Relaxed structures from a DFT study of a Si vacancy near the interface of SiO2 on 4H-SiC(11-20)

They can include metastable forms and reference structures, such as a clean host or a free molecule. Learned potentials proposed many of the starting structures, and made any amorphous part.

A periodic cell (C80H4O57Si105, charge +4), relaxed in r2SCAN:
246
Lattice="10.6618 0 0 0 10.0772 0 0.455 0.5969 26.1351" pbc="T T T"
C 8.116 2.147 0.51
Si 2.833 0.21 0.593
C 2.84 2.119 0.577
C 4.559 7.11 0.644
Si 6.349 7.642 0.638
C 6.438 9.552 0.586
Si 8.144 0.256 0.695
Si 1.032 2.661 0.73
Si 6.342 2.753 0.742
Si 4.582 5.217 0.685
C 10.056 7.247 0.732
C 1.09 9.563 0.719
C 0.946 4.561 0.758
C 6.348 4.625 0.787
Si 9.926 5.371 0.752
Si 1.173 7.661 0.875
Si 9.028 2.751 2.104
Si 0.128 0.192 2.242
Si 5.463 0.184 2.151
C 0.143 2.078 2.246
Si 3.707 2.702 2.167
C 3.702 4.589 2.225
C 9.046 4.645 2.249
C 7.283 7.136 2.212
Si 3.739 7.742 2.227
Si 9.053 7.794 2.225
C 3.687 9.646 2.183
C 9.027 9.683 2.223
C 5.479 2.071 2.257
Si 1.919 5.186 2.262
Si 7.255 5.245 2.275
C 2 7.072 2.368
Si 2.826 0.196 3.743
C 2.821 2.088 3.743
C 8.16 2.115 3.71
C 6.371 9.645 3.72
Si 8.144 0.223 3.754
Si 1.039 2.706 3.777
Si 6.372 2.713 3.77
C 1.036 4.59 3.804
C 6.369 4.6 3.797
Si 4.59 5.229 3.763
Si 9.925 5.24 3.784
C 4.623 7.127 3.768
C 9.929 7.14 3.775
Si 1.05 7.743 3.821
Si 6.391 7.759 3.753
C 1.048 9.634 3.76
Si 0.159 0.194 5.311
Si 5.482 0.188 5.29
C 0.168 2.083 5.326
C 5.485 2.081 5.334
Si 3.705 2.712 5.293
Si 9.054 2.725 5.263
C 3.708 4.598 5.309
C 9.04 4.609 5.318
Si 1.932 5.228 5.326
Si 7.264 5.246 5.306
C 1.938 7.122 5.348
C 7.268 7.139 5.309
Si 3.715 7.748 5.299
Si 9.042 7.761 5.308
C 3.708 9.637 5.296
C 9.035 9.65 5.294
Si 2.827 0.186 6.847
Si 8.151 0.194 6.83
C 8.161 2.09 6.814
Si 6.411 2.738 6.818
C 6.375 4.606 6.844
Si 4.593 5.232 6.838
Si 9.938 5.242 6.84
C 4.6 7.123 6.842
Si 6.369 7.753 6.842
C 2.857 2.081 6.872
Si 1.054 2.711 6.868
C 1.046 4.596 6.867
C 9.928 7.137 6.855
Si 1.048 7.751 6.868
C 1.041 9.641 6.857
C 6.37 9.652 6.852
Si 9.035 2.734 8.332
Si 7.283 5.22 8.347
Si 5.509 0.216 8.413
C 10.797 2.076 8.419
Si 3.744 2.728 8.414
C 3.701 4.591 8.381
C 9.045 4.603 8.376
Si 1.929 5.228 8.399
C 1.94 7.125 8.405
C 7.252 7.115 8.397
Si 3.723 7.732 8.382
Si 9.037 7.749 8.392
C 3.725 9.646 8.396
C 9.007 9.65 8.389
Si 10.798 10.257 8.396
C 5.629 2.182 8.555
C 6.579 2.854 9.533
C 2.837 2.051 9.933
C 7.904 2.177 9.861
C 6.395 4.338 9.872
C 1.043 4.58 9.94
Si 4.609 5.136 9.907
Si 9.931 5.222 9.918
C 4.614 7.053 9.915
C 9.929 7.112 9.921
Si 1.042 7.733 9.936
Si 6.361 7.713 9.933
C 1.016 9.626 9.938
Si 2.795 10.236 9.924
Si 8.077 10.288 9.903
Si 1.015 2.7 9.962
C 6.324 9.644 9.963
Si 8.933 2.72 11.431
C 9.039 4.58 11.446
Si 7.261 5.129 11.437
C 7.26 7.051 11.434
Si 3.707 7.67 11.447
C 8.973 9.64 11.437
C 10.717 2.075 11.485
Si 3.616 2.659 11.506
C 3.728 4.519 11.47
Si 1.926 5.194 11.482
C 1.932 7.09 11.469
Si 9.036 7.727 11.451
C 3.654 9.592 11.481
Si 5.407 10.163 11.512
Si 10.762 10.251 11.472
C 4.632 7.012 12.928
C 2.693 2.005 12.956
C 8.005 2.026 12.954
C 6.343 4.513 12.991
C 1.071 4.609 13.049
Si 4.578 5.135 13.033
Si 9.939 5.23 12.973
C 9.935 7.112 12.997
Si 1.058 7.728 13.025
Si 6.37 7.684 12.967
C 0.966 9.605 13.011
C 6.287 9.61 13.022
Si 2.727 10.201 13.027
Si 8.068 10.206 12.992
Si 6.262 2.65 13.093
Si 0.955 2.72 13.062
Si 8.918 2.724 14.433
Si 3.842 7.64 14.445
Si 3.487 2.585 14.502
C 9.019 4.594 14.462
Si 7.28 5.265 14.496
C 7.242 7.127 14.507
C 2.053 7.194 14.548
Si 9.005 7.679 14.539
C 3.683 9.504 14.526
C 8.955 9.54 14.473
Si 10.668 10.194 14.524
C 5.28 1.988 14.648
C 10.664 2.015 14.575
C 3.7 4.474 14.61
Si 1.966 5.311 14.622
Si 5.438 10.166 14.641
H 8.465 9.916 15.38
H 2.784 2.079 15.696
O 6.417 4.948 15.836
O 0.932 5.021 15.832
O 9.692 6.9 15.844
O 4.748 7.215 15.759
O 3.046 9.442 15.831
O 8.379 2.322 15.933
O 5.455 2.666 15.891
Si 9.988 5.288 15.935
O 6.19 9.41 15.87
O 0.545 9.457 15.867
O 10.919 2.416 15.964
Si 4.953 4.282 16.033
Si 6.29 7.76 16.025
Si 1.746 8.379 16.008
Si 9.604 2.772 16.95
O 9.536 4.393 17.209
O 6.962 7.403 17.442
O 1.621 7.557 17.363
O 4.337 4.613 17.453
O 9.615 2.013 18.327
Si 7.176 8.075 18.938
Si 4.544 4.285 19.032
Si 1.72 7.778 18.976
O 8.614 8.831 18.955
O 5.858 8.999 19.102
O 3.297 8.047 19.181
O 3.963 2.829 19.303
O 0.626 8.916 19.34
O 6.119 4.316 19.358
O 3.774 10.438 19.608
Si 4.417 9.003 19.835
Si 9.29 2.08 19.919
O 3.758 5.355 19.917
O 1.395 6.47 19.873
Si 9.829 9.185 19.994
Si 3.296 1.723 20.246
O 1.699 1.935 20.241
O 7.743 2.427 20.163
O 7.208 7.063 20.184
O 9.662 0.631 20.471
O 10.166 3.182 20.702
Si 6.872 3.684 20.652
Si 2.462 5.69 20.823
Si 0.988 2.947 21.28
O 1.761 4.36 21.391
O 7.747 4.835 21.353
O 9.725 8.365 21.377
O 4.608 8.609 21.389
Si 7.186 6.319 21.621
O 5.786 3.243 21.745
O 3.695 1.768 21.813
O 3.018 6.587 22.061
O 5.67 6.332 22.203
Si 4.419 7.345 22.376
Si 4.988 2.199 22.651
O 0.999 2.284 22.778
O 8.125 6.973 22.776
Si 9 8.329 22.803
O 5.896 0.913 22.976
O 8.015 9.564 23.146
Si 7.198 0.661 23.878
O 8.083 2.023 23.928
O 4.427 7.909 23.898
O 4.553 2.887 24.045
O 10.053 3.797 24.044
O 10.158 8.281 23.96
Si 0.866 3.14 24.13
O 2.227 4.034 24.332
O 7.59 4.568 24.422
Si 8.651 3.318 24.702
Si 3.652 3.692 25.083
Si 3.977 8.378 25.348
Si 10.297 8.972 25.388
O 6.499 10.457 25.369
O 4.324 5.121 25.513
Si 7.779 5.822 25.458
O 7.467 7.45 25.457
O 3.879 10.019 25.472
O 9.208 10.156 25.53
O 0.773 2.46 25.618
O 0.996 9.975 25.56
H 6.015 2.867 25.738
O 9.387 5.688 25.654
O 2.479 7.783 25.696
H 1.926 5.546 26.016

A periodic cell (C80H4O57Si105, charge +4), relaxed in r2SCAN:
246
Lattice="10.6618 0 0 0 10.0772 0 0.455 0.5969 26.1351" pbc="T T T"
C 8.102 2.134 0.503
Si 2.818 0.195 0.591
C 2.825 2.105 0.57
C 4.547 7.096 0.643
Si 6.338 7.626 0.634
C 6.42 9.539 0.575
Si 8.134 0.243 0.692
Si 1.02 2.65 0.729
Si 6.332 2.742 0.732
Si 4.567 5.205 0.682
Si 9.915 5.36 0.749
C 10.046 7.235 0.728
C 1.079 9.545 0.719
C 0.933 4.549 0.756
C 6.334 4.612 0.782
Si 1.165 7.655 0.874
Si 5.45 0.17 2.145
Si 9.019 2.739 2.101
Si 0.118 0.181 2.233
C 0.126 2.067 2.24
C 5.462 2.055 2.244
Si 3.694 2.689 2.158
C 3.687 4.574 2.222
C 9.031 4.633 2.244
C 7.272 7.124 2.204
Si 3.727 7.728 2.226
Si 9.044 7.781 2.22
C 3.674 9.632 2.177
C 9.016 9.671 2.219
Si 1.907 5.174 2.26
Si 7.244 5.233 2.269
C 1.988 7.056 2.364
Si 2.813 0.182 3.739
Si 8.131 0.209 3.749
C 2.804 2.073 3.731
C 8.144 2.1 3.701
Si 6.381 7.741 3.746
C 6.36 9.627 3.706
Si 1.023 2.693 3.77
Si 6.367 2.704 3.75
C 1.023 4.575 3.801
C 6.355 4.587 3.79
Si 4.577 5.214 3.76
Si 9.912 5.225 3.78
C 4.613 7.112 3.764
C 9.919 7.126 3.769
Si 1.04 7.729 3.818
C 1.036 9.62 3.753
Si 0.143 0.18 5.305
Si 5.47 0.171 5.277
C 0.143 2.068 5.311
C 5.47 2.063 5.3
Si 3.692 2.699 5.277
Si 9.032 2.709 5.26
C 3.696 4.583 5.309
C 9.027 4.593 5.313
Si 1.919 5.215 5.322
Si 7.252 5.226 5.303
C 1.928 7.108 5.343
C 7.259 7.117 5.296
Si 3.705 7.731 5.297
Si 9.031 7.745 5.303
C 3.697 9.621 5.289
C 9.022 9.634 5.287
Si 2.808 0.168 6.837
Si 8.139 0.178 6.832
C 2.806 2.063 6.831
C 8.146 2.074 6.811
Si 1.019 2.706 6.847
Si 6.394 2.725 6.824
C 6.364 4.597 6.844
Si 4.581 5.216 6.842
Si 9.921 5.228 6.838
C 4.589 7.108 6.84
C 9.92 7.118 6.845
Si 6.363 7.73 6.827
C 1.028 9.624 6.847
C 6.366 9.617 6.824
C 1.03 4.585 6.863
Si 1.036 7.735 6.863
C 5.381 2.017 8.199
Si 9.013 2.727 8.34
C 10.798 2.069 8.403
Si 3.671 2.715 8.397
C 3.687 4.588 8.39
C 9.034 4.6 8.379
Si 1.908 5.22 8.4
Si 7.269 5.22 8.352
C 1.919 7.11 8.403
C 7.254 7.132 8.381
Si 3.696 7.72 8.374
Si 9.038 7.735 8.384
C 3.688 9.611 8.389
C 9.018 9.623 8.375
Si 5.468 10.236 8.375
Si 10.797 10.251 8.393
C 8.312 2.028 9.904
C 2.789 2.058 9.918
C 1.029 4.582 9.948
C 6.373 4.817 9.921
Si 4.552 5.191 9.934
Si 9.923 5.223 9.92
C 4.593 7.111 9.915
C 9.923 7.113 9.927
Si 1.037 7.735 9.941
Si 6.367 7.734 9.923
C 1.014 9.627 9.94
C 6.34 9.649 9.942
Si 2.794 10.237 9.933
Si 8.127 10.245 9.921
Si 1.012 2.699 9.95
C 10.777 2.08 11.517
Si 3.641 2.693 11.455
Si 9.011 2.724 11.472
C 3.686 4.566 11.479
C 9.044 4.597 11.467
Si 1.915 5.217 11.493
Si 7.287 5.235 11.479
C 1.922 7.105 11.477
C 7.281 7.135 11.46
Si 3.695 7.704 11.456
Si 9.065 7.739 11.476
C 3.671 9.591 11.479
C 9.004 9.625 11.469
Si 5.428 10.242 11.507
Si 10.785 10.254 11.488
C 5.315 1.995 11.679
Si 6.441 2.774 12.765
C 2.701 2.033 12.941
C 4.646 7.034 12.93
C 8.086 2.041 13.005
C 6.379 4.583 13.019
Si 4.588 5.161 13.019
Si 9.953 5.244 13.001
C 9.95 7.121 13.026
Si 1.07 7.749 13.035
Si 6.385 7.719 13.002
C 0.995 9.623 13.03
C 6.314 9.616 13.035
Si 2.76 10.229 13.019
Si 8.089 10.211 13.01
Si 0.98 2.735 13.093
C 1.077 4.625 13.071
Si 3.861 7.664 14.446
Si 3.43 2.638 14.481
Si 8.959 2.739 14.478
C 9.041 4.607 14.497
Si 7.303 5.276 14.523
C 7.259 7.123 14.539
C 3.712 9.534 14.54
C 8.978 9.555 14.495
Si 10.692 10.211 14.543
C 10.692 2.029 14.615
C 3.72 4.5 14.617
Si 1.971 5.344 14.632
C 2.074 7.218 14.557
Si 9.019 7.694 14.567
Si 5.489 10.139 14.66
C 5.118 1.924 14.963
H 8.493 9.935 15.403
H 2.664 2.183 15.667
O 4.76 7.206 15.765
O 3.06 9.477 15.839
O 6.43 4.89 15.851
O 0.956 5.043 15.854
O 9.709 6.917 15.875
O 6.222 9.389 15.903
O 0.563 9.469 15.887
O 8.407 2.339 15.975
O 0.292 2.429 16.006
O 5.489 2.638 15.976
Si 10.01 5.306 15.965
Si 6.308 7.743 16.046
Si 1.771 8.399 16.017
Si 4.928 4.354 16.055
Si 9.637 2.787 16.987
O 9.57 4.41 17.243
O 1.646 7.569 17.368
O 4.311 4.632 17.477
O 6.953 7.368 17.471
O 9.639 2.018 18.357
Si 1.724 7.768 18.984
Si 7.172 8.062 18.955
O 8.612 8.814 18.962
Si 4.535 4.274 19.055
O 5.858 8.995 19.111
O 3.302 8.024 19.206
O 3.956 2.811 19.287
O 6.115 4.297 19.354
O 0.626 8.901 19.353
O 3.758 10.422 19.607
Si 4.417 8.994 19.847
Si 9.288 2.066 19.942
O 1.394 6.45 19.866
O 3.757 5.331 19.954
Si 9.826 9.167 20.003
Si 3.285 1.711 20.241
O 1.69 1.939 20.238
O 7.738 2.411 20.167
O 7.196 7.054 20.203
O 9.656 0.612 20.484
O 10.153 3.167 20.738
Si 6.866 3.669 20.654
Si 2.45 5.683 20.839
Si 0.982 2.937 21.295
O 1.746 4.356 21.408
O 7.736 4.822 21.357
O 9.713 8.341 21.38
O 4.614 8.604 21.401
Si 7.174 6.304 21.634
O 5.771 3.231 21.737
O 3.686 1.758 21.806
O 3.003 6.592 22.067
O 5.656 6.315 22.211
Si 4.411 7.338 22.383
Si 4.976 2.187 22.649
O 1.003 2.264 22.786
O 8.114 6.955 22.788
Si 8.989 8.312 22.808
O 5.886 0.904 22.971
O 8 9.547 23.141
Si 7.189 0.649 23.872
O 8.075 2.009 23.92
O 4.424 7.9 23.904
O 4.538 2.877 24.04
O 10.042 3.781 24.034
O 10.148 8.269 23.96
Si 0.856 3.126 24.133
O 2.214 4.024 24.332
O 7.579 4.553 24.417
Si 8.642 3.305 24.696
Si 3.638 3.68 25.082
Si 3.965 8.368 25.351
Si 10.291 8.963 25.386
O 6.489 10.457 25.366
O 4.312 5.107 25.51
Si 7.767 5.808 25.453
O 7.453 7.436 25.451
O 3.87 10.008 25.469
O 9.188 10.138 25.526
O 0.756 2.451 25.619
O 0.979 9.969 25.552
H 6.005 2.855 25.728
O 9.375 5.672 25.651
O 2.469 7.77 25.694
H 1.913 5.536 26.015

A periodic cell (C80H4O57Si105, net moment 2 μB), relaxed in r2SCAN:
246
Lattice="10.6618 0 0 0 10.0772 0 0.455 0.5969 26.1351" pbc="T T T"
Si 2.803 0.158 0.632
C 2.822 2.081 0.601
C 8.099 2.118 0.557
C 6.415 9.524 0.635
Si 8.116 0.215 0.735
Si 4.566 5.192 0.735
C 4.547 7.081 0.669
Si 6.338 7.628 0.677
Si 1.014 2.634 0.779
Si 6.327 2.727 0.807
C 0.927 4.531 0.79
C 6.33 4.599 0.838
Si 9.915 5.354 0.803
C 10.045 7.224 0.754
C 1.083 9.517 0.768
Si 1.171 7.672 0.898
Si 0.124 0.174 2.239
Si 5.446 0.155 2.187
Si 3.695 2.672 2.207
Si 9.018 2.732 2.175
C 7.266 7.112 2.237
Si 9.043 7.775 2.249
C 3.673 9.62 2.208
C 9.011 9.663 2.25
C 5.461 2.043 2.303
C 0.118 2.058 2.279
C 3.68 4.556 2.255
C 9.023 4.623 2.29
Si 1.907 5.164 2.3
Si 7.244 5.227 2.329
Si 3.716 7.716 2.26
C 1.979 7.035 2.381
C 6.357 9.622 3.749
Si 2.802 0.171 3.763
Si 8.127 0.198 3.785
C 2.796 2.063 3.763
C 8.133 2.09 3.778
Si 1.01 2.683 3.814
Si 6.352 2.686 3.837
C 1.013 4.563 3.832
C 6.347 4.577 3.836
Si 4.575 5.203 3.796
Si 9.906 5.213 3.826
C 4.611 7.103 3.785
C 9.912 7.117 3.799
Si 1.034 7.721 3.835
Si 6.378 7.738 3.782
C 1.028 9.612 3.777
Si 0.136 0.17 5.324
Si 5.47 0.171 5.317
Si 3.691 2.688 5.319
C 3.687 4.577 5.33
C 7.253 7.113 5.329
Si 3.701 7.728 5.317
Si 9.025 7.738 5.333
C 3.694 9.617 5.304
C 9.014 9.633 5.323
C 0.129 2.06 5.35
C 5.473 2.064 5.392
Si 9.018 2.695 5.365
C 9.013 4.578 5.353
Si 1.912 5.204 5.35
Si 7.241 5.214 5.357
C 1.925 7.099 5.355
Si 2.809 0.172 6.848
C 4.588 7.107 6.848
Si 8.134 0.177 6.874
C 2.805 2.065 6.853
Si 1.02 2.687 6.881
C 1.02 4.574 6.883
C 6.351 4.58 6.879
Si 4.577 5.213 6.864
Si 9.907 5.202 6.874
C 9.922 7.095 6.857
Si 1.033 7.727 6.874
Si 6.36 7.73 6.868
C 1.033 9.614 6.855
C 6.355 9.634 6.868
C 8.135 2.069 6.968
Si 6.363 2.705 6.954
Si 5.482 0.219 8.427
C 0.147 2.049 8.425
Si 3.68 2.707 8.397
C 3.679 4.586 8.39
C 9.02 4.582 8.412
Si 1.914 5.218 8.407
Si 7.228 5.152 8.423
C 1.929 7.112 8.401
C 7.248 7.066 8.4
Si 3.706 7.737 8.38
Si 9.03 7.701 8.391
C 3.705 9.634 8.386
C 9.039 9.581 8.369
Si 10.804 10.237 8.393
C 5.499 2.163 8.577
Si 9.057 2.699 8.558
C 2.787 2.066 9.9
Si 1.034 2.69 9.947
C 5.937 2.845 9.929
C 6.296 4.389 9.933
C 1.031 4.582 9.942
Si 4.567 5.196 9.925
Si 9.923 5.226 9.92
C 4.598 7.094 9.9
C 9.94 7.106 9.918
Si 1.043 7.735 9.931
Si 6.37 7.72 9.911
C 1.026 9.618 9.929
C 6.367 9.608 9.912
Si 8.153 10.19 9.905
Si 2.795 10.254 9.914
C 5.48 2.163 11.274
Si 9.049 2.712 11.273
Si 3.663 2.701 11.408
C 9.034 4.592 11.432
Si 7.238 5.152 11.437
C 7.275 7.069 11.418
Si 3.714 7.727 11.424
Si 9.054 7.711 11.448
C 3.698 9.625 11.441
C 9.028 9.593 11.449
Si 5.464 10.302 11.393
C 10.795 2.07 11.485
C 3.684 4.575 11.46
Si 1.927 5.222 11.475
C 1.939 7.115 11.458
Si 10.795 10.251 11.464
C 8.094 2.057 12.835
C 2.745 2.041 12.896
Si 6.343 2.704 12.911
C 4.65 7.045 12.895
Si 6.381 7.746 12.923
C 6.307 9.655 12.941
Si 8.09 10.238 12.941
Si 1.021 2.73 13.04
C 1.078 4.626 13.04
C 6.372 4.575 13.006
Si 4.593 5.168 12.995
Si 9.947 5.233 12.952
C 9.96 7.113 12.995
Si 1.078 7.748 13.006
C 1.011 9.622 12.999
Si 2.775 10.24 12.976
Si 8.968 2.737 14.336
Si 3.584 2.601 14.413
C 9.027 4.614 14.442
Si 3.859 7.689 14.394
C 8.984 9.574 14.439
C 5.374 2.043 14.467
C 10.71 2.039 14.544
Si 7.284 5.312 14.475
C 2.076 7.211 14.53
C 7.259 7.177 14.474
Si 9.018 7.713 14.508
C 3.727 9.532 14.466
Si 5.46 10.23 14.54
Si 10.697 10.223 14.489
C 3.724 4.505 14.579
Si 1.986 5.33 14.597
H 8.495 9.95 15.344
H 2.919 2.073 15.62
O 4.76 7.278 15.732
O 8.41 2.328 15.85
O 5.548 2.723 15.762
O 0.946 5.056 15.82
O 9.686 6.921 15.835
O 0.556 9.475 15.848
O 3.061 9.492 15.792
O 6.208 9.481 15.804
O 6.439 5.052 15.854
Si 9.997 5.308 15.889
O 0.291 2.433 15.957
Si 5.009 4.289 15.958
Si 6.299 7.833 15.956
Si 1.784 8.42 15.951
Si 9.61 2.792 16.875
O 9.545 4.409 17.174
O 1.663 7.623 17.341
O 4.379 4.557 17.409
O 6.946 7.504 17.414
O 9.569 2.053 18.28
Si 1.736 7.799 18.942
Si 7.171 8.117 18.912
Si 4.561 4.268 18.98
O 8.616 8.864 18.975
O 5.866 9.052 19.15
O 3.314 8.043 19.214
O 3.997 2.814 19.313
O 6.124 4.314 19.365
O 0.637 8.922 19.352
O 3.733 10.435 19.638
O 1.403 6.476 19.825
Si 9.296 2.117 19.871
O 3.753 5.335 19.86
Si 4.418 9.02 19.861
Si 9.842 9.216 19.998
O 7.201 7.069 20.137
O 7.753 2.439 20.182
Si 3.303 1.74 20.267
O 1.71 1.967 20.257
O 9.702 0.677 20.431
O 10.177 3.22 20.657
Si 6.87 3.692 20.664
Si 2.474 5.702 20.774
Si 0.98 2.98 21.284
O 7.743 4.859 21.341
O 1.76 4.391 21.373
O 9.733 8.43 21.398
O 4.605 8.641 21.42
Si 7.182 6.348 21.588
O 3.71 1.783 21.829
O 5.795 3.252 21.765
O 3.027 6.6 22.011
O 5.665 6.354 22.169
Si 4.414 7.359 22.389
Si 4.998 2.211 22.686
O 8.119 7.007 22.729
O 0.975 2.323 22.776
Si 8.992 8.361 22.825
O 5.904 0.928 23.001
O 7.993 9.584 23.148
Si 7.192 0.665 23.943
O 4.403 7.882 23.915
O 8.078 2.028 23.96
O 10.13 8.28 23.98
O 4.544 2.902 24.062
O 10.034 3.783 24.076
Si 0.851 3.136 24.168
O 2.226 4.013 24.343
O 7.583 4.561 24.46
Si 8.64 3.308 24.776
Si 3.637 3.666 25.138
Si 3.959 8.347 25.387
Si 10.299 8.979 25.421
O 6.472 10.469 25.399
O 4.313 5.096 25.548
Si 7.76 5.795 25.528
O 7.444 7.419 25.481
O 0.967 9.952 25.541
O 3.868 9.987 25.491
O 9.148 10.116 25.548
O 0.762 2.45 25.641
O 9.369 5.651 25.704
O 2.47 7.741 25.715
H 6.006 2.872 25.787
H 1.906 5.527 26.054

A periodic cell (C80H4O57Si105, net moment 2 μB), relaxed in r2SCAN:
246
Lattice="10.6618 0 0 0 10.0772 0 0.455 0.5969 26.1351" pbc="T T T"
C 8.082 2.112 0.539
Si 2.786 0.154 0.626
C 2.808 2.077 0.592
C 6.398 9.518 0.628
Si 8.099 0.21 0.725
Si 4.55 5.188 0.731
C 4.53 7.077 0.665
C 10.028 7.22 0.75
Si 6.322 7.622 0.674
Si 1.001 2.632 0.777
Si 6.31 2.721 0.797
C 0.91 4.528 0.789
C 6.314 4.593 0.837
Si 9.898 5.35 0.8
C 1.066 9.512 0.763
Si 1.154 7.667 0.893
Si 5.428 0.148 2.178
Si 0.106 0.17 2.233
Si 3.678 2.667 2.199
Si 9 2.728 2.153
C 3.661 4.551 2.248
C 7.248 7.106 2.235
Si 9.025 7.769 2.245
C 3.654 9.616 2.202
C 8.993 9.657 2.24
C 5.443 2.037 2.292
C 0.101 2.054 2.272
C 9.003 4.619 2.286
Si 1.888 5.161 2.298
Si 7.225 5.221 2.332
Si 3.698 7.712 2.256
C 1.961 7.031 2.378
C 8.115 2.087 3.74
C 6.337 9.615 3.741
Si 2.782 0.166 3.756
Si 8.108 0.193 3.771
C 2.776 2.058 3.755
Si 0.994 2.678 3.807
Si 6.331 2.681 3.826
C 0.99 4.56 3.828
C 6.323 4.571 3.844
Si 4.551 5.197 3.791
Si 9.884 5.212 3.824
C 4.59 7.097 3.78
C 9.893 7.113 3.795
Si 1.014 7.718 3.83
Si 6.358 7.729 3.78
C 1.008 9.607 3.772
Si 0.117 0.167 5.318
Si 5.445 0.165 5.305
C 0.116 2.057 5.343
Si 3.663 2.683 5.313
Si 9 2.692 5.311
C 3.654 4.571 5.319
C 7.234 7.099 5.326
Si 3.679 7.722 5.313
Si 9.003 7.731 5.329
C 3.669 9.611 5.299
C 8.997 9.623 5.31
C 5.442 2.059 5.378
C 8.99 4.577 5.351
Si 1.877 5.201 5.351
Si 7.219 5.203 5.376
C 1.899 7.097 5.355
Si 2.785 0.169 6.844
Si 8.112 0.171 6.85
C 8.109 2.064 6.846
Si 4.555 5.199 6.844
C 4.57 7.095 6.84
C 6.338 9.612 6.843
C 2.796 2.063 6.867
Si 0.99 2.687 6.893
Si 6.346 2.688 6.931
C 0.975 4.574 6.889
C 6.325 4.57 6.916
Si 9.847 5.207 6.896
C 9.892 7.103 6.867
Si 1.01 7.727 6.876
Si 6.341 7.723 6.857
C 1.004 9.619 6.859
C 10.725 2.071 8.433
Si 3.712 2.687 8.412
Si 8.922 2.697 8.416
C 3.664 4.569 8.362
Si 1.9 5.207 8.398
C 1.917 7.104 8.396
C 7.231 7.111 8.399
Si 3.69 7.733 8.368
Si 9.009 7.726 8.401
C 3.68 9.618 8.375
C 8.998 9.618 8.389
Si 5.463 10.235 8.398
Si 10.769 10.253 8.399
C 8.928 4.581 8.45
Si 7.096 5.231 8.539
C 5.552 2.074 8.576
Si 4.66 5.244 9.799
C 2.77 2.061 9.892
C 7.895 2.086 9.93
C 6.335 2.35 9.922
Si 0.998 2.697 9.945
C 1.032 4.582 9.935
Si 9.914 5.212 9.928
C 4.598 7.123 9.887
C 9.927 7.108 9.923
Si 1.037 7.734 9.927
Si 6.369 7.742 9.921
C 1.012 9.625 9.928
C 6.346 9.595 9.917
Si 2.788 10.248 9.911
Si 8.098 10.244 9.922
C 5.558 2.083 11.266
Si 3.736 2.691 11.355
Si 8.948 2.702 11.443
C 3.791 4.572 11.383
Si 1.981 5.218 11.438
Si 7.334 5.266 11.431
C 1.949 7.111 11.448
C 7.303 7.147 11.446
Si 3.718 7.723 11.418
C 3.69 9.613 11.442
C 9.015 9.64 11.449
Si 5.46 10.249 11.425
C 10.743 2.09 11.486
C 9.075 4.584 11.466
Si 9.07 7.757 11.459
Si 10.785 10.271 11.466
C 2.78 2.053 12.852
Si 6.36 2.7 12.926
C 4.671 7.051 12.884
Si 6.403 7.761 12.948
C 8.1 2.058 12.994
Si 1.042 2.738 13.024
C 1.136 4.633 13.022
C 6.413 4.583 12.96
Si 4.64 5.174 12.956
Si 9.994 5.241 12.962
C 9.979 7.126 12.996
Si 1.096 7.756 13.001
C 1.017 9.636 12.996
C 6.317 9.648 12.971
Si 2.784 10.248 12.97
Si 8.097 10.241 12.984
Si 3.589 2.614 14.387
Si 9.001 2.747 14.43
Si 3.877 7.695 14.385
C 5.368 2.05 14.47
C 3.762 4.513 14.547
C 9.073 4.624 14.466
Si 7.322 5.316 14.46
C 2.097 7.22 14.521
C 7.285 7.178 14.487
Si 9.045 7.717 14.52
C 3.736 9.538 14.466
C 9.008 9.574 14.462
Si 10.72 10.232 14.501
C 10.754 2.051 14.566
Si 2.03 5.338 14.576
Si 5.463 10.236 14.552
H 8.521 9.949 15.37
H 2.901 2.1 15.588
O 4.778 7.278 15.722
O 5.558 2.722 15.765
O 6.467 5.038 15.829
O 0.994 5.065 15.802
O 9.727 6.936 15.845
O 3.08 9.492 15.796
O 6.215 9.485 15.813
Si 5.03 4.292 15.94
Si 10.049 5.326 15.904
O 0.581 9.479 15.854
O 0.373 2.442 15.976
O 8.487 2.351 15.954
Si 6.314 7.835 15.959
Si 1.804 8.42 15.952
Si 9.72 2.814 16.932
O 9.642 4.435 17.21
O 1.673 7.621 17.341
O 4.392 4.578 17.386
O 6.952 7.5 17.418
O 9.707 2.074 18.333
Si 1.73 7.799 18.944
Si 7.169 8.12 18.914
Si 4.556 4.277 18.959
O 8.61 8.873 18.978
O 5.861 9.051 19.145
O 3.304 8.051 19.226
O 3.969 2.828 19.28
O 6.117 4.309 19.351
O 0.628 8.92 19.352
O 3.741 10.445 19.628
O 3.752 5.343 19.844
O 1.397 6.471 19.82
Si 9.327 2.12 19.901
Si 4.415 9.027 19.862
Si 9.835 9.213 20.006
O 7.773 2.454 20.134
O 7.195 7.072 20.139
Si 3.298 1.75 20.247
O 1.701 1.967 20.255
O 9.691 0.669 20.461
Si 6.877 3.688 20.641
O 10.174 3.217 20.727
Si 2.477 5.702 20.765
Si 0.995 2.976 21.304
O 7.739 4.858 21.326
O 1.777 4.387 21.373
O 9.724 8.413 21.396
O 4.606 8.647 21.42
Si 7.175 6.343 21.585
O 5.816 3.23 21.747
O 3.708 1.802 21.807
O 3.024 6.605 22
O 5.657 6.35 22.163
Si 4.41 7.361 22.384
Si 4.995 2.212 22.674
O 8.108 6.997 22.731
O 1.001 2.311 22.79
Si 8.979 8.352 22.822
O 5.882 0.919 22.999
O 7.976 9.574 23.14
Si 7.174 0.655 23.934
O 8.058 2.021 23.945
O 4.393 7.879 23.912
O 4.533 2.915 24.041
O 10.117 8.274 23.977
O 10.021 3.768 24.062
Si 0.842 3.132 24.172
O 2.209 4.019 24.35
O 7.569 4.555 24.453
Si 8.624 3.299 24.763
Si 3.626 3.666 25.13
Si 3.945 8.343 25.383
Si 10.283 8.974 25.417
O 6.456 10.462 25.392
O 4.301 5.096 25.542
Si 7.746 5.787 25.525
O 7.429 7.411 25.479
O 0.95 9.949 25.536
O 3.852 9.983 25.486
O 9.13 10.11 25.538
O 0.745 2.447 25.643
O 9.356 5.642 25.698
O 2.455 7.737 25.71
H 5.987 2.87 25.776
H 1.89 5.525 26.053
